First-principles data

[HSE06 hybrid DFT] hafnium oxide HfO2 (Pca2_1), La-for-Hf substitution next to a C-for-O substitution, charge 0, spin 1/2, on the O site with 4 Hf at a mean 2.18 Å, about C1 symmetry, nucleus: O with 4 Hf at 2.13 to 2.40 Å, 2.52 Å from the atom with the most spin (remark: the electron may be partly the host's own): p-orbital spin population in the atom's PAW sphere = 0.036 electrons
[HSE06 hybrid DFT] monoclinic ZrO2, N-for-O substitution next to a La-for-Zr substitution, charge +3, spin 1/2, on the O site with 3 Zr at a mean 2.09 Å, about C1 symmetry, nucleus: O with 1 N at 1.34 Å, 2 Zr at 2.19 to 2.44 Å and 1 La at 2.40 Å, 1.34 Å from the atom with the most spin: p-orbital spin population in the atom's PAW sphere = 0.113 electrons
[HSE06 hybrid DFT] alpha-Al2O3 (R-3c), Si on Al's site next to Zn on Al's site, charge +1, spin 1/2, about C1 symmetry, nucleus: O with 4 Al at 1.85 to 1.99 Å, 5.92 Å from the atom with the most spin: p-orbital spin population in the atom's PAW sphere = 0.021 electrons
[HSE06 hybrid DFT] β-Ga2O3 (C2/m), F-for-O substitution next to a Be-for-Ga substitution, charge +1, spin 1/2, on the Ga site with 4 O at a mean 1.84 Å and the O site with 3 Ga at a mean 1.91 Å, about C1 symmetry, nucleus: O with 3 Ga at 1.87 to 1.99 Å, 2.43 Å from the atom with the most spin: p-orbital spin population in the atom's PAW sphere = 0.181 electrons